First-principles data

With r2SCAN+U, we obtain for BeNiAlO4 (Pnma) a V/N of 8.3 Å³ per atom.